DFT results

crystal  case  theory  remark  result
Σ7 (41-50)[0001] symmetric tilt grain boundary in hcp Zr  -  RPBE  not checked against measurements; a lower structure may exist; the work of separation may be too high; may not be converged; the cut leaves faces that lie above the crystal's plain ones; may depend on the cell's size; the boundary is a wide layer  work of separation 2.92 J/m2
Mo (bcc) Sigma 11 CSL grain boundary (symmetric tilt, plane (113), rotation axis [11̄0])  -  GGA-PBEsol  not checked against measurements  work of separation 4.90 J/m2
the Σ3 (55-7)/(-1-13)[1-10] asymmetric tilt grain boundary in rock-salt MgO  -  GGA-PBEsol  not checked against measurements  work of separation 2.36 J/m2
the Σ17 (530)[001] symmetric tilt grain boundary in bcc W  -  GGA-PBEsol  not checked against measurements  work of separation 5.27 J/m2
(202̄3) twin boundary in WC-type TaN  -  r2SCAN meta-GGA  not checked against measurements; a lower structure may exist; the cut leaves faces that lie above the crystal's plain ones  work of separation 4.43 J/m2
C54 TiSi₂(001) homojunction with 6.8 B at./nm² at the interface  listed from the bottom up, close-packed rows parallel, with a the shortest axis and c the longest  GGA-PBEsol  the same calculation in r2SCAN missed its lab check; an idealized interface; the parted faces rebuild; a lower structure may exist  work of separation for the easiest cleavage plane 3.67 J/m2
Σ = 17 symmetrical [001] tilt boundary on the (410) plane in f.c.c. iridium  -  GGA-PBEsol  not checked against measurements  work of separation 4.80 J/m2
Σ5 (001) twist grain boundary in bcc Fe  -  r2SCAN meta-GGA  not checked against measurements; r2SCAN probably overstates its magnetism; the cut leaves faces that lie above the crystal's plain ones  work of separation 3.80 J/m2
CsCl-type RhAl Σ13 (510)[001] symmetric tilt grain boundary  -  r2SCAN meta-GGA  not checked against measurements  work of separation 3.78 J/m2
12.7 Cl atoms per nm² between two CsCl-type RuAl(110) crystals  listed from the bottom up, close-packed rows parallel  GGA-PBEsol  the same calculation in r2SCAN missed its lab check; an idealized interface; a small or negative work is unsure  work of separation for the easiest cleavage plane 0.02 J/m2
Σ5 (310)[001] STGB in fcc Rh  -  RPBE  not checked against measurements  work of separation 3.25 J/m2
Σ85 (760)[001] symmetric tilt grain boundary in fcc Al  -  RPBE  not checked against measurements; may depend on the cell's size  work of separation 1.58 J/m2
Σ3 (552)/(112)[11̄0] asymmetric tilt grain boundary in fcc Cu  -  RPBE  not checked against measurements  work of separation 2.34 J/m2
Σ43 (761)[-111] symmetric tilt grain boundary in bcc Ta  -  RPBE  not checked against measurements; may depend on the cell's size  work of separation 3.81 J/m2
(1̄22) twin boundary in the monoclinic phase of HfO₂  -  HSE06 hybrid DFT  not checked against measurements  work of separation 2.15 J/m2
(213̄1) twin boundary in hafnium with the hexagonal close-packed structure  -  r2SCAN meta-GGA  not checked against measurements; may depend on the cell's size; the boundary is a wide layer  work of separation 3.27 J/m2
O-decorated interface (28.6 O/nm²) between two B20 CoSi(001) crystals  listed from the bottom up, close-packed rows parallel  RPBE  the same calculation in r2SCAN missed its lab check; an idealized interface; the parted faces rebuild; a lower structure may exist  work of separation for the easiest cleavage plane 0.42 J/m2
Σ29 (520)[001] symmetric tilt grain boundary in diamond-cubic C  -  HSE06 hybrid DFT  not checked against measurements  work of separation 8.61 J/m2
the (201) twin boundary in β-Ga2O3  -  HSE06 hybrid DFT  not checked against measurements; may depend on the cell's size  work of separation 1.79 J/m2
Σ21 (541)[-111] symmetric tilt grain boundary in CsCl-type IrAl  -  r2SCAN meta-GGA  not checked against measurements  work of separation 3.10 J/m2
the (11-21)[1-100] symmetric tilt grain boundary in hcp Ru  -  r2SCAN meta-GGA  not checked against measurements  work of separation 6.13 J/m2
interlayer of chlorine (11.4 atoms/nm²) sandwiched between Si-terminated (111) surfaces of fluorite-structure CoSi₂  listed from the bottom up, close-packed rows parallel, the two leads twinned  RPBE  the same calculation in r2SCAN missed its lab check; an idealized interface; a small or negative work is unsure  work of separation for the easiest cleavage plane -0.14 J/m2
hcp Ru(0001) / 7.3 F atoms per nm² / CsCl-type NiAl(110) junction  listed from the bottom up, matched at 13:7 surface cells, strained by up to 1.1%, close-packed rows parallel  RPBE  the same calculation in r2SCAN missed its lab check; an idealized interface; the parted faces rebuild; a lower structure may exist  work of separation for the easiest cleavage plane 1.56 J/m2
Σ31 (7-32)[11-2] symmetric tilt grain boundary in rock-salt TiN  -  GGA-PBEsol  not checked against measurements  work of separation 2.72 J/m2
the Σ33 (441)[1-10] symmetric tilt grain boundary in CsCl-type NiAl  -  RPBE  not checked against measurements  work of separation 2.08 J/m2
Σ43 (335)[1-10] symmetric tilt grain boundary in rock-salt ZrN  -  RPBE  not checked against measurements  work of separation 2.28 J/m2
the Σ5 (430)/(100)[001] asymmetric tilt grain boundary in bcc Nb  -  RPBE  not checked against measurements; may depend on the cell's size  work of separation 3.03 J/m2
(101)[010] STGB in rutile SnO₂  -  GGA-PBEsol  not checked against measurements  work of separation 3.03 J/m2
D022 Al3Ti(112) / 7.3 O atoms per nm² / D022 Al3Ti(112) junction  listed from the bottom up, close-packed rows parallel, the two leads aligned  RPBE  the same calculation in r2SCAN missed its lab check; an idealized interface; a lower structure may exist  work of separation for the easiest cleavage plane 1.17 J/m2
Σ15 (5-12)[11-2] symmetric tilt grain boundary in diamond-cubic Si  -  GGA-PBEsol  not checked against measurements; may depend on the cell's size  work of separation 2.21 J/m2
Σ = 17 symmetrical [11̄0] tilt boundary on the (334) plane in f.c.c. silver  -  RPBE  not checked against measurements; a lower structure may exist; the cut leaves faces that lie above the crystal's plain ones; may depend on the cell's size  work of separation 1.02 J/m2
Σ13 (510)[001] symmetric tilt grain boundary in diamond-cubic Ge  -  GGA-PBEsol  not checked against measurements; may depend on the cell's size  work of separation 1.58 J/m2